Calculated properties

With PBEsol, we obtain for a Sn(In) center in tetragonal U2Ir2In in P4/mbm, No. 127 (1 in 6) a substitutional energy of -0.37 eV.

With PBEsol, we obtain for a B(C) center (site 2 of 3) in monoclinic Zr7C3N4 in Cm, No. 8 (1 in 9) a substitutional energy of 1.05 eV.

Calculations on Sb substituting for Si (next to 6 Ni and 2 Si) in PtNi3Si4 in P21/m (1 in 16) with r2SCAN yield a substitutional energy of 1.36 eV.

With r2SCAN, we obtain for a Sr(Ba) center (site 2 of 2) in trigonal Ba3Fe2AlO9 in P-3m1, No. 164 (1 in 9) (remark: doubtful: the cells may differ in a second way, such as a distortion that only some of them made, so their differences needn't come from the stated change) a substitutional energy of -0.64 eV.

Calculations on a Hf(Fe) center (site 2 of 2) in orthorhombic iron disilicide (1 in 16) with MACE-MPA-0 (machine-learned potential) yield a substitutional energy of 2.34 eV.

Calculations on a W(Mo) center in orthorhombic CaMo2O4 in Imma, No. 74 (1 in 8) with GAM (remark: doubtful: it includes the strain energy of another functional's geometry) yield a substitutional energy of 1.24 eV.

Calculations on Al substituting for Sn in Mn3SnGe2 in P6/mmm (1 in 6) with PBEsol yield a substitutional energy of 0.27 eV.

Calculations on a S(Se) center (3-fold site) in rhombohedral Sb3Se4 in R-3m, No. 166 (1 in 16) with r2SCAN (remark: doubtful: it includes the strain energy of another functional's geometry) yield a substitutional energy of 0.07 eV.